Calculated properties

| Crystal | Symmetry | Case | Theory | Remark | Result |
|---|---|---|---|---|---|
| Ti2Nb4Ni9 | Cm | - | DFT (PBEsol) | - | density of states within about 0.4 eV of the Fermi energy 0.959 states/eV per atom |
| TiTaNi2AlSi3 | Pmm2 | - | DFT (PBEsol) | - | density of states within about 0.4 eV of the Fermi energy 0.591 states/eV per atom; polycrystalline shear modulus in the Voigt-Reuss-Hill approximation 85.39 GPa; VRH Young's modulus 219.7 GPa; Γ-point frequency of the computational cell's topmost phonon branch 410.2 1/cm; Poisson's ratio νH in the Hill approximation 0.286; longitudinal acoustic velocity (polycrystalline average) 6.326 km/s |
| Zr2Ta3Fe | R-3m | - | WC | - | density of states within about 0.4 eV of the Fermi energy 0.859 states/eV per atom |
| Ti6AuAs2 | P31m | point defect Va_As^×, 27-atom cell | r²SCAN+SOC | - | density of states within about 0.4 eV of the Fermi energy 0.934 states/eV per atom |
| Rh6B2Sn3Bi2 | P-62m | point defect Ag_Rh, 1 in 12 | r2SCAN meta-GGA | - | density of states within about 0.4 eV of the Fermi energy 0.431 states/eV per atom |
| MgAgBi | P4/nmm | point defect Se_Bi, 1 in 8 | r2SCAN meta-GGA | - | density of states within about 0.4 eV of the Fermi energy 0.242 states/eV per atom |
| W2V2S7Se | Cm | - | DFT-LDA | - | density of states within about 0.4 eV of the Fermi energy 0.397 states/eV per atom; spin polarisation in the vicinity of the Fermi level -5.46 %; largest on-site spin moment 0.373 μB |
| V3Co13 | Amm2 | point defect H_i^×, 32-atom cell | DFT (PBEsol) | doubtful | density of states within about 0.4 eV of the Fermi energy 1.234 states/eV per atom; total spin magnetic moment of the cell 20.07 μB; largest on-site spin moment 1.393 μB |
| NiAl2O4 | Fd-3m | Sn substituting for Al, 1 in 16 | r2SCAN meta-GGA | doubtful: the cells may be in different spin or electronic states, so their differences needn't come from the stated change | density of states within about 0.4 eV of the Fermi energy 0.218 states/eV per atom; largest on-site spin moment 1.607 μB |
| Fe6Al2B | P-62m | point defect Al_Fe^× (13-fold site), 27-atom cell | DFT (PBEsol) | - | density of states within about 0.4 eV of the Fermi energy 0.718 states/eV per atom; spin polarisation in the vicinity of the Fermi level -28.88 %; total spin magnetic moment of the cell 32.69 μB; largest on-site spin moment 2.237 μB |
| ZnInGa | P4/nmm | - | DFT (PBEsol) | - | density of states within about 0.4 eV of the Fermi energy 0.391 states/eV per atom |
| Nb2CN | P3m1 | point defect Va_C^× (site 2 of 2), 32-atom cell | r²SCAN+SOC | - | density of states within about 0.4 eV of the Fermi energy 0.382 states/eV per atom |
| Y6Co2Zn | Immm | Mn substituting for Co (9-fold site), 1 in 8 | r2SCAN meta-GGA | doubtful | density of states within about 0.4 eV of the Fermi energy 0.902 states/eV per atom; spin polarisation in the vicinity of the Fermi level -7.26 %; total spin magnetic moment of the cell 4.014 μB; largest on-site spin moment 3.357 μB |
| HfTa3V4C8 | Pm | point defect W_V (site 2 of 4), 1 in 8 | HSE06 hybrid DFT | - | density of states within about 0.4 eV of the Fermi energy 0.310 states/eV per atom |
| CoPt3Ni4 | C2 | - | HSE06 hybrid DFT | - | density of states within about 0.4 eV of the Fermi energy 0.330 states/eV per atom; spin polarisation in the vicinity of the Fermi level -41.70 %; largest on-site spin moment 2.383 μB |
| SrAu4Sb | F-43m | point defect Sb_Au^×, 24-atom cell | LAK | - | density of states within about 0.4 eV of the Fermi energy 0.271 states/eV per atom |
| Sc3TiN4 | Cmmm | point defect O_N (next to 5 Sc and 1 Ti), 1 in 16 | r²SCAN+D3(BJ) | - | density of states within about 0.4 eV of the Fermi energy 0.212 states/eV per atom |
| ZrVRh6 | P4/mmm | - | mBEEF | - | density of states within about 0.4 eV of the Fermi energy 0.667 states/eV per atom |
| ScAuIn | P-62m | - | HSE06 hybrid DFT | - | density of states within about 0.4 eV of the Fermi energy 0.255 states/eV per atom |
| Ir3Sn7 | Im-3m | - | TM | - | density of states within about 0.4 eV of the Fermi energy 0.282 states/eV per atom |
| Zr10AlSnSb4 | I422 | point defect Cd_Sb, 12.5% Cd | DFT-LDA | - | density of states within about 0.4 eV of the Fermi energy 0.814 states/eV per atom |
| CaZrCu2 | P4/mmm | point defect Va_Cu^×, 32-atom cell | vdW-DF2 | - | density of states within about 0.4 eV of the Fermi energy 0.854 states/eV per atom |
| SrLaY2Co | P4/mmm | neutral Y-on-Sr antisite, 30-atom cell | r²SCAN+rVV10+SOC | - | density of states within about 0.4 eV of the Fermi energy 1.131 states/eV per atom |
| YPt4GaAl2 | R-3m | point defect Si_Ga, 1 in 4 | r2SCAN meta-GGA | - | density of states within about 0.4 eV of the Fermi energy 0.228 states/eV per atom |